We ran RPBE//rev-vdW-DF2 on atomic O coadsorbed with acetylacetonate on Ru(0001) (acac preadsorbed at 1.9 per nm²) (1.59 nm² cell, acac: acetylacetonate) (remark: the same calculation in rev-vdW-DF2 missed its lab check on clean surfaces) and found that its formation energy referenced to gas-phase H2O and H2 is 0.10 eV.

We ran GGA-PBEsol on polar orthorhombic (Pca21) Hf0.5Zr0.5O2 with Ga on 6.25% of the cation sites and compensating vacancies on 1.56% of the O sites ((001) film at -2% biaxial strain, one quasi-random Hf15Zr15Ga2O63 cell, uniform polarization reversal with oxygen crossing the cation planes, through Pbcm) (remark: the same calculation in r2SCAN+rVV10 missed its lab check; real films switch at far lower fields) and found that its homogeneous-switching coercive field from the path's steepest slope, forward is 14.8 MV/cm and its ideal coercive field from the steepest point of the switching energy profile, backward is 13.7 MV/cm.